First-principles data

Crystal, Symmetry, Case, Theory, Remark, Result
perovskite SrTiO3/BaTiO3 (001) superlattice, -, "2 and 2 cation planes in turn, stress-free, space group Cm, pseudocubic axes a ≤ b", DFT-LDA, not checked against measurements; its symmetry isn't settled; omits the quantum motion that keeps real SrTiO3 non-polar, mean Ti polar displacement ⟨ua⟩ 0.051 Å; average Ti polar off-centering along b 0.051 Å; mean polar off-centring of titanium along the c axis 0.056 Å
H-terminated Si(001)-(2×1) under −1.5% in-plane strain, -, "reaction BH3(g) + H* → BH2* + H2(g) (exchange with a surface group; the two bonds swap partners) at a surface Si atom, 2.29 nm² cell", r²SCAN+rVV10, not checked against measurements, "ΔE_ads before reaction (negative if bound) -0.86 eV; reaction energy from separated reactants to separated products -0.04 eV; ΔE_rxn from the separated reactants to the adsorbed products, prior to desorption -0.06 eV; energy needed to release the adsorbed product into the gas phase 0.02 eV"
Ru (ruthenium), P63/mmc, "B_i migration, at the highest saddle for diffusion in three dimensions, B next to 6 Ru", DFT (r2SCAN), -, "vibrational quantum of B for the lower of two modes orthogonal to the reaction coordinate (rigid host) 34 meV; ħω of B (stiffer of two modes perpendicular to the path, fixed host) 143 meV"
cyclo[C(CHCH2)CHCHCHCH] adsorbed on Al/Co-terminated CoAl(110), -, -, r²SCAN+rVV10//rev-vdW-DF2, the same calculation in rev-vdW-DF2 missed its lab check; the slab's lower magnetic state isn't used, formation energy ΔEf with respect to gaseous CH4 and H2 6.68 eV
single Au atom on free-standing ML 1H-WS2 with one empty S column, -, where it lands, r²SCAN+rVV10, this method missed its lab check, magnitude of z relative to the sheet midplane 2.13 Å
wurtzite AlN with Gd on 8.33% of the cation sites, -, "(0001) film at +2% biaxial strain, one quasi-random Al44Gd4N48 cell", r²SCAN+rVV10, -, density 3.834 g cm⁻³; effective polar-mode frequency perpendicular to the c-axis 601 1/cm; effective polar phonon frequency along c 542 1/cm
α-PbO2-type TiO2 with 1 Ta for Ti and 1 N for O in 16 formula units, -, "lowest arrangement found, stress-free, space group P1", HSE06 on r²SCAN+rVV10 geometries, not checked against measurements; the α-PbO2-type cell's phonons weren't tested, theoretical band gap 3.63 eV
OH-terminated amorphous SiO2 (4.1 OH nm⁻²), -, "reaction O-H* + MoOF4 → O-MoOF3* + HF at a full inhibitor layer of (dimethylamino)trimethylsilane (bound by SiMe3(NMe2) + H* → SiC3H9* + C2H7N; 2.8 per nm²), 1.45 nm² cell", rev-vdW-DF2//r²SCAN+rVV10, not checked against measurements; an unconfirmed saddle; one patch of a glass that a learned potential made; the slab has a lower form, "ΔETS (vs. separated reactants) 1.16 eV; activation barrier relative to the adsorbed state 1.56 eV; change in transition-state energy due to the inhibitor (inhibited − uninhibited, most favorable site on each) 1.60 eV"
Al self-adatom on fcc Al(100), -, "in a larger cell of 175 sites, ideal cut", DFT (r2SCAN), this method missed its lab check, migration energy 0.43 eV
TaCp(CO)3 adsorbed on Al-terminated Al3Ta(110), -, -, rev-vdW-DF2, -, maximum C-C bond length within the adsorbate 1.43 Å; length of the longest C-O bond within the adsorbed species 1.45 Å
zincblende cadmium sulfide, -, "Cl interstitial defect, with the pure elements as reservoirs", r²SCAN with HSE06 band edges, a lower state may be missing; not checked against measurements, midgap formation energy 0.99 eV; thermodynamically stable charge state at EF = E_VBM + Eg/2 1 e
amorphous InGaZnO4 (cooled at 270 K/ps), -, "O atom (neighbours Ga at 1.84 Å (which has 4 O), Zn at 1.94 Å (4 O), Zn at 1.97 Å (4 O), In at 2.52 Å (6 O)), defect-free, quenched sample 5", HSE06 ΔSCF on r²SCAN geometries, not checked against measurements; a learned potential made the glass, "O 1s chemical shift in binding energy, referenced to the average of all O sites in the defect-free film 0.46 eV"
loss of one H from BH2OC(CH3)(CHC(CH3)(O))* to form BHOC(CH3)(CHC(CH3)(O))* and H* on cobalt (0001), -, -, RPBE//rev-vdW-DF2, "the reactant is unbound in this method, so this means little", activation energy from the adsorbed reactant 0.18 eV
alpha-alumina, -, "substitutional C impurity at the O site neighboring a substitutional N impurity at the O site, charge +3, C1 symmetry, local vibrational mode: the highest of 2, shared by the defect's C and N", RPBE at r²SCAN's lattice, "its lab check passed, but had no case like this", harmonic wavenumber ν̃ 1461 1/cm
bare Mo(110) slab, -, "C atom (bonded to 2 H and 2 C; 3.4 Å above the adsorbate-free surface's top heavy atom; one of 3 alike) of intact adsorbed HexSH, coverage 0.89 per nm²", PBEsol ΔSCF on r²SCAN+rVV10 geometries, "its lab check passed, but had no case like this; at best metastable, as a reacted form is lower", "C 1s binding energy (referenced to the Fermi level, calibrated to one measured line) 284.76 eV"
OH-terminated amorphous HfO2 (6.7 OH nm⁻²), -, "reaction C6H13S* + H2O → HexSH + OH* at a full inhibitor layer of hexanethiol (bound by HexSH + OH* → C6H13S* + H2O; 4.2 per nm²), 1.19 nm² cell, gas at 10 Pa", transition-state theory on r²SCAN+rVV10, this method missed its lab check on layers' densities and losses; one patch of a glass that a learned potential made, "kB T² d ln k/dT for the reaction from the adsorbed state at 250 °C 0.95 eV; log10 of the prefactor of the reaction from the adsorbed state in s⁻¹ at 250 °C 13.0; common logarithm of the forward reaction rate coefficient (per second, from the adsorbed state) at 250 °C 3.9; base-10 logarithm of the reverse rate coefficient in s⁻¹ at 250 °C 12.9; log10 of the reactive uptake coefficient at 250 °C -6.0"
*SiHF3 → *SiHF2 + *F on CoSi2(111) (Si-terminated), -, -, r²SCAN+rVV10//rev-vdW-DF2, the same calculation in rev-vdW-DF2 missed its lab check, "activation energy from the adsorbed reactant 0.96 eV; Ea,app (from the gas-phase reactant) 0.73 eV"
amorphous In-Ga-Zn oxide (In:Ga:Zn = 2:1:2), -, "O atom (neighbours Ga at 1.81 Å (which has 4 O), In at 2.01 Å (4 O), Zn at 2.02 Å (4 O); 1.88 Å from the defect) at an O vacancy (charge +2; the missing O was bonded to 2 In, 1 Ga and 1 Zn; nearest metals Ga at 2.1 Å, Zn at 2.4 Å, In at 2.4 Å, In at 2.6 Å and Ga at 3.2 Å)", HSE06 ΔSCF on r²SCAN geometries, "not checked against measurements; a learned potential made the glass; without the cell's charged background, about 0.2 eV higher per unit of positive charge", "O 1s chemical shift in binding energy, referenced to the average of all O sites in the defect-free film 0.92 eV"
"wurtzite ZnO alloyed with Na and Ga at 8.33% and 8.33% of the cation sites, respectively", -, "stress-free, one quasi-random Zn40Na4Ga4O48 cell", DFT (r2SCAN), not checked against measurements, lattice constant a 3.259 Å; unit-cell parameter c 5.228 Å
third transition state in the aqueous cleavage of the Si-N bond of Si(NH2)2F-NHSiH3 (a cluster model of silicon nitride) by acid hydrolysis with H3O⁺, -, "6 further explicit waters, etchant at 1 mol/L, associative path; at this point: 2 H transfers", B3LYP-D4/C-PCM, -, Si(central)–N(leaving) bond length 1.721 Å; imaginary frequency (absolute value) 882 1/cm
O_i in a-In-Ga-Zn-O (In:Ga:Zn = 2:3:1), -, "at a site where it rests at charge 0 as a peroxide ion, with O bonded to In at 2.13 Å, In at 2.19 Å, and O bonded to Ga at 2.00 Å, Zn at 2.01 Å, Fermi level at the conduction band minimum, against ½O2", DFT (r2SCAN), "a learned potential made the glass; not checked against measurements, and a related check on crystals missed; one site in one model", E_f (q = 0) 0.87 eV; E_f (q = -2) -0.57 eV
amorphous 1:2:1 indium-gallium-zinc oxide, -, "Ga atom (bonded to 4 O; 2.38 Å from the defect) at an O vacancy (charge 0; the missing O was bonded to 3 Ga; nearest metals Ga at 1.6 Å, Ga at 1.6 Å, Ga at 2.4 Å, Ga at 3.2 Å and Zn at 3.4 Å)", DFT (r2SCAN), such values missed their lab check; a learned potential made the glass, C_Q (e²qQ/h) of ⁷¹Ga 21.1 MHz; quadrupolar asymmetry 0.69
gaseous AsOBr3, -, name: tribromooxoarsenic, ωB97M-V//ωB97X-D3(BJ), -, oxygen 2p content of the orbital vacated by vertical electron removal 77 %; bromine 4p content of the orbital vacated by vertical electron removal 20 %; √⟨r²⟩ of the orbital emptied upon vertical ionization 1.7 Å
Li2RhAl, F-43m, "(110) top surface, current in that plane and perpendicular to [1-10], single crystal with fully diffuse surfaces", r²SCAN + a Boltzmann size-effect model, not checked against measurements; its bulk resistivity comes from a calculation that missed its lab check, "film resistivity ρ at t = 5 nm, T = 295 K 16.2 uOhm cm; film resistivity ρ at t = 10 nm, T = 295 K 12.1 uOhm cm; film resistivity ρ at t = 20 nm, T = 295 K 9.78 uOhm cm"
"wurtzite ZnO alloyed with Li and Al at 4.17% and 4.17% of the cation sites, respectively", -, "stress-free, one quasi-random Zn44Li2Al2O48 cell, single domain", r²SCAN+rVV10, -, "frozen-ion piezoelectric stress coefficient e33 -0.65 C/m²; e33 − e33^(0), with e33^(0) the clamped-ion term 1.95 C/m²; frozen-ion elastic constant C33 314 GPa"
an antiparallel bilayer of boron phosphide on WS2 in AbA Cb stacking, -, "sites lettered from the bottom, anions in capitals, strained to a common lattice", rev-vdW-DF2, not checked against measurements, electrostatic potential difference (vacuum above minus vacuum below) 238.4 mV; interlayer shear mode frequency in the rigid-layer approximation 29.5 1/cm; LB mode frequency (rigid-layer approximation) 57.3 1/cm
formation of MoBr2* and NH* from Mo(NH)Br2* on the Mo/N-terminated (001) facet of β-phase Mo2N, -, -, RPBE//rev-vdW-DF2, the saddle has no imaginary mode on a rigid slab, activation energy from the adsorbed reactant 0.82 eV
Al2Ti, Cmmm, "0.2 at.% excess Al, with the a axis shorter than b", r²SCAN + transition-state theory with r²SCAN vibrations, this method missed its lab check on diffusion in compounds; uses lower magnetic states in which it wasn't relaxed; a lower path may exist, "Ea of the net-transport (non-tracer) diffusivity of Ti along b at 300 °C 3.08 eV; lg D of Ti parallel to b at 100 °C, mass-transport diffusivity rather than tracer diffusivity, D in cm² s⁻¹ -44.0; lg D of Ti parallel to b at 300 °C, mass-transport diffusivity rather than tracer diffusivity, D in cm² s⁻¹ -29.5; lg D of Ti parallel to b at 400 °C, mass-transport diffusivity rather than tracer diffusivity, D in cm² s⁻¹ -25.5; D0 of Ti for net transport (not tracer), ∥ b 0.004 cm²/s; Va of D_Ti parallel to the b-axis (net-transport diffusivity, not tracer) 0.88 atomic volumes"
the reaction Ti(CH3)Cl3* + AlCl2* → Ti(CH3)Cl2* + AlCl3* on Al-terminated γ-TiAl(110), -, -, harmonic transition-state theory on r²SCAN+rVV10//rev-vdW-DF2, the same calculation in rev-vdW-DF2 missed its lab check on barriers; the slab's lower magnetic state isn't used, "log₁₀(k1/s⁻¹), forward step, per site with θ = 1 for each adsorbed reactant, T = 200 °C 8.2; log₁₀(k1/s⁻¹), forward step, per site with θ = 1 for each adsorbed reactant, T = 300 °C 9.0; log₁₀(k1/s⁻¹), forward step, per site with θ = 1 for each adsorbed reactant, T = 400 °C 9.5"
reaction Cu(dmap)2* → Cu(CH3N(CH3)CH2C(CH3)O)(dmap)* + H* on Al-terminated θ-CuAl2(001) precovered with 3.8 CH3 per nm², -, "1.83 nm² cell, dmap: 1-dimethylamino-2-propoxide", harmonic transition-state theory on RPBE//rev-vdW-DF2, "the barrier may be too high, as the path starts above the reactants' lowest state; the surface itself rearranges; the layer rearranges into a higher form than its reference, and a lower one may exist; the search may have missed a lower arrangement of the layer; may be too fast, as any rise to the separated fragments isn't counted", "log10 γ (reaction probability per gas-phase collision with the surface, no blocking by the layer, 300 °C) -6.5"
amorphous InGaO_x (In/Ga = 3/1), -, "In atom (bonded to 5 O; 3.92 Å from the defect) at an O vacancy holding two H (charge 0; as two H on metals; the missing O was bonded to 2 In and 2 Ga; nearest metals Ga at 2.1 Å, In at 2.1 Å, Ga at 2.2 Å, In at 2.5 Å and Ga at 3.3 Å)", HSE06 on r²SCAN geometries, "such values missed their lab check, which had only other elements; a learned potential made the glass", C_Q (e²qQ/h) of ¹¹⁵In -317 MHz
"gallium-doped anatase TiO2 (12 f.u. cell, 3 Ti → Ga, 1 additional Ga inserted interstitially)", -, "lowest arrangement found, stress-free, space group P1, the ideal anatase cell's axes a ≤ b", r²SCAN+rVV10, not checked against measurements; includes local shifts around the defects, mean Ti polar displacement ⟨ua⟩ 0.004 Å; average Ti polar off-centering along b 0.019 Å; mean polar off-centring of titanium along the c axis 0.016 Å; ionic contribution to the polarization based on formal charges 9.0 μC/cm²